Computed values

Compound & Functional & Remark & 0 K thermochemical threshold energy [eV] \\
\hline
process CF2Cl(g) + e⁻ → CF2(g) + Cl⁺(g) + 2e⁻ & CCSD(T)//ωB97X-D3(BJ) & not checked against measurements & 14.88 \\
the gas-phase dissociative electron attachment e⁻ + GeF4(OH2) → GeF4⁻ + H2O & ωB97M-V//ωB97X-D3(BJ) & not checked against measurements & -1.19 \\